Calculated properties

compound; symmetry; case; method; remark; result
BaGa3Al (100); I4mm; 13.6 Å film; DFT (r2SCAN); -; "average nearest-neighbour interatomic distance 2.819 Å; slab thickness d between the centres of the outermost atoms 11.69 Å; minimum interatomic distance 2.642 Å"
Au2Sb; P63/mmc; (11-20) surface, 10.4 Å film; hybrid DFT (HSE06); -; WF 4.7 eV
Ga6Al2P7Sb; P1; Zn substituting for Al (next to 2 P and 2 Sb), 1 in 4; DFT (r2SCAN); doubtful; substitution energy E_sub 0.6 eV
TaMo6 (0001); R-3m; 19.1 Å film; DFT (r2SCAN); -; WF 4.0 eV